Calculated properties

| Compound | Functional | Interfacial energy [J m-2] |
|---|---|---|
| O-terminated diamond(110) covered by tantalum nitride | DFT-r2SCAN | -3.77 |